Calculated properties

With HISS, we obtain for an As_2O≡Ga• centre near the interface of Al2O3 on cation-terminated In0.5Ga0.5As(001) (0.5 Å into the In0.5Ga0.5As from interface 2, the lower cation-terminated (001) face of In0.5Ga0.5As against Al2O3, total charge -1, reaction: Ga-H → H in one of that atom's back bonds) (remark: one path at one site in one model; the bonds that change differ from those named; not checked against measurements) an energy of the initial state relative to the neutral passivated site alone and an electron at the conduction edge of In0.5Ga0.5As of 0.75 eV, an energy of the transition state relative to the neutral passivated site alone and an electron at the conduction edge of In0.5Ga0.5As of 2.27 eV and an energy of the final state relative to the neutral passivated site alone and an electron at the conduction edge of In0.5Ga0.5As of 1.79 eV.